{"compound": "Ru(0001)-(2×2) with 0.25 ML of O in hcp sites", "system": "Cl atom (bonded to Si; one of 3 alike) of intact adsorbed SiCl4, coverage 0.99 per nm²", "method": "RPBE ΔSCF on r2SCAN+rVV10 geometries", "remark": "not checked against measurements; at best metastable, as a reacted form is lower", "ΔBE(Cl 2p3/2) vs. Cl bonded to Si in SiCl4(g) (adsorbate-free surface work function Φ added) [eV]": -1.22}
{"compound": "β-silicon nitride", "system": "P_Si–Va_N pair, charge -3, spin 1/2, on the N site with 3 Si at a mean 1.74 Å, about Cs symmetry, nucleus: Si with 4 N at 1.72 to 1.74 Å, 4.52 Å from the atom with the most spin, mean of 2 alike", "method": "PBEsol on HSE06 geometries", "remark": "its atoms moved far from the named sites; the isotropic part lacks core polarization", "Fermi-contact hyperfine coupling a for silicon-29 [MHz]": -19.3, "²⁹Si anisotropic HFCC A_aniso (A∥ = A_iso + 2A_aniso) [MHz]": -1.16}